Calculated properties

Formula, Case, Theory, Remark, Initial-state gallium 1s core-electron binding energy minus its mean value in the film without defects [eV], "Ga 1s binding energy shift without final-state effects, relative to the same atom in the absence of the defect [eV]"
"InGaZnO4 (amorphous, quench rate = 3 K/ps)", "Ga atom (bonded to 4 O; 3.96 Å from the defect) at an O vacancy (charge 0; the missing O was bonded to 3 In and 1 Zn; nearest metals Zn at 1.7 Å, In at 1.8 Å, In at 2.6 Å, In at 3.1 Å and In at 3.3 Å)", r2SCAN, not checked against measurements; a learned potential made the glass; with the core hole its sign may differ, -0.05, 0.01